Computed values

Ga2WNb2 (P4/mbm); DFT (r2SCAN); DOS at E_F with SOC 0.27 per eV per atom
Na3Cu(NO3)(P2O7)·3H2O (P21/m); DFT (r2SCAN); shortest H–O bond length 0.97 Å; shortest N–O bond length 1.25 Å; shortest P–O bond length 1.51 Å; shortest Cu–O bond length 1.94 Å; shortest Na–O bond length 2.28 Å
Ir2Rh3V4 (C2/m); DFT (r2SCAN); plasma frequency 3.48 eV; r.m.s. Fermi speed 2.86 ×10⁵ m/s; electrical resistivity times electron MFP 12.9 ×10⁻¹⁶ Ω m²; lowest Drude plasma frequency 2.94 eV; Drude plasma energy (maximum over directions) 4.32 eV; ρ × λ (best axis) 8.11 ×10⁻¹⁶ Ω m²
ReEr2C2 (Pnma); DFT (r2SCAN); formation enthalpy -0.60 eV atom⁻¹
ordered K1.5Li0.5CeS3 (C2/m); r2SCAN+rVV10; theoretical smallest direct gap 1.57 eV
Ba2Ni3F10 (C2/m); hybrid DFT (HSE06); theoretical band gap 6.13 eV
Rh2AuZn3 (Cmmm); DFT (r2SCAN); Re ε_r at 633 nm wavelength -2.3; ε″(633 nm) 20
GaRhV2 (I4/mmm); DFT (r2SCAN); maximum ρλ over the transport axes 85.3 ×10⁻¹⁶ Ω m²
CuGd3O6 (P-1); DFT (r2SCAN); stiffness coefficient c45 8.2 GPa; stiffness coefficient c46 -3.2 GPa; stiffness coefficient c56 -7.7 GPa
ScCuP2 (Fmm2); DFT (r2SCAN); N_3d(E_F) of Sc in states/(eV·Sc atom) 0.17; N_3d(E_F) of Cu in states/(eV·Cu atom) 0.068; N_3p(E_F) of P in states/(eV·P atom) 0.15
Pu3CuLi4Se8 (C2/m); DFT (r2SCAN); theoretical fundamental gap including spin–orbit effects 0.00 eV
Sr3Mg3Zn8 (Immm); DFT (r2SCAN); Zn 3d orbital occupancy per atom 10; normalized first moment of the occupied Zn 3d projected density of states about E_F -7.35 eV
CuCrHfS4 (P2); DFT (r2SCAN); occupied S 3p band centre relative to the VBM -3.48 eV
Ti5MnSe10 (P-1); DFT (r2SCAN); N_3d(E_F) of Mn in states/(eV·Mn atom) 0.15; N_3d(E_F) of Ti in states/(eV·Ti atom) 0.92; N_4p(E_F) of Se in states/(eV·Se atom) 0.075
Pd6MgP (R-3); DFT (r2SCAN); N_4d(E_F) of Pd in states/(eV·Pd atom) 0.31; N_3p(E_F) of P in states/(eV·P atom) 0.51
Au2BaF12 (P-43m); DFT (r2SCAN); conduction-band effective mass 6.10 m_e